Q: What does TM give for Pd2SSe in P-4m2?
A: The volume is 19.9 Å³/atom.

Q: What does DFT-PBEsol give for Na2HgSiS3Te in Cm?
A: The lowest optical phonon at the zone centre (negative if imaginary) is 36.46 cm⁻¹.

Q: What does PET-OMat-S (machine-learned potential) give for orthorhombic ordered Hf1.5Ti0.5Sn in Fmm2, orthorhombic?
A: The volume is 21.7 Å³/atom.

Task: estimate the PET-OMat-S (machine-learned potential) result for monoclinic Ti4TaWAl6 in C2/m, monoclinic (remark: without LO-TO splitting).
Answer: highest zone-center phonon frequency 328 cm-1

Q: What does r2SCAN+D3(BJ) give for triclinic CuPS4 in P-1, triclinic?
A: The formation energy is -0.27 eV/atom.

Task: estimate the DFT-PBEsol result for rhombohedral CsRbK2ZnSb2 in R3m, rhombohedral.
Answer: mean electron effective mass 0.24 m_e

Task: estimate the r2SCAN+rVV10 result for ferroelectric lithium niobate in R3c, rhombohedral (ε_biax = +1% in the (0001) plane).
Answer: energy relative to the unstrained cell 1.520 meV/atom and mean in-plane stress, positive in tension 2.292 GPa

Q: What does HSE06+BSE give for tetragonal ordered Sn0.5Ge0.5S2 in I-4, tetragonal?
A: The refractive index at 589 nm with excitons is 2.596.

Q: What does DFT-PBEsol give for tetragonal ZrTiW2Si2 in P4mm, tetragonal (remark: without LO-TO splitting)?
A: The highest zone-center phonon frequency is 399 cm-1.

Task: estimate the RS-DDH result for rhombohedral Ba2CuO2F in R-3m, rhombohedral (ε_biax = +2% in the (0001) plane).
Answer: calculated band gap 4.71 eV

Q: What does AM05 give for rhombohedral lanthanum fluorosulfide in R-3m, rhombohedral?
A: The formation energy is -3.05 eV/atom.

Task: estimate the DFT (r2SCAN) result for Al3B3As4Sb2 in P3m1 (remark: without LO-TO splitting).
Answer: highest zone-center phonon frequency 618 cm-1

Task: estimate the DFT (LDA) result for trigonal Al3As2Sb in P3m1, trigonal.
Answer: transverse speed of sound in a polycrystal 3.088 km/s and elastic Debye temperature 352.9 K

Q: What does PET-OMat-S (machine-learned potential) give for rhombohedral Li4SrAs2 in R-3m, rhombohedral?
A: The bulk modulus is 37 GPa.

Task: estimate the TASK result for rhombohedral KB2SbO6 in R-3, rhombohedral (remark: doubtful).
Answer: mean electron effective mass 1.08 m_e

Task: estimate the hybrid DFT (HSE06) result for rhombohedral In2Ga5P3As4 in R3m, rhombohedral.
Answer: formation energy -0.41 eV/atom

Q: What does PET-MAD-S 1.6 (machine-learned potential) give for tetragonal magnesium tungstate in I41/a, tetragonal?
A: The lowest optical phonon at the zone centre (negative if imaginary) is 56.04 cm⁻¹.

Task: estimate the hybrid DFT (HSE06) result for Pb4CGe3 in P-4m2.
Answer: volume 28.1 Å³/atom

Q: What does rMS-RPBEl give for orthorhombic Sc2ZrN3 in Immm, orthorhombic?
A: The formation energy is -1.80 eV/atom.

Task: estimate the DFT-PBEsol result for orthorhombic Fr3CsPt2H4 in Amm2, orthorhombic.
Answer: volume 25.7 Å³/atom

Q: What does DFT (r2SCAN) give for trigonal CaYAg2Ge2 in P-3m1, trigonal?
A: The volume is 21.7 Å³/atom.

Q: What does DFT (r2SCAN) give for La4Ir4NiPd in C2/m?
A: The volume is 21.4 Å³/atom.

Task: estimate the MS-PBEl result for tetragonal YScIn2N4 in P4/mmm, tetragonal (ε_biax = +1.2% in the (001) plane).
Answer: volume 13.4 Å³/atom

Q: What does TM give for tetragonal CaLa2SnN in P4/mmm, tetragonal?
A: The density of states within about 0.2 eV of the Fermi level is 0.452 states/eV per atom.